## ZnSO4 (anhydrous zinc sulfate) [#82]
HSE06 results
remark: or more
smallest HSE06-calculated vertical energy difference between the electron band and the next band near the CB edge: 3 eV

## MgSnO3 [R3c]
HSE06 results
remark: or more
smallest HSE06-calculated vertical energy difference between the electron band and the next band near the CB edge: 3 eV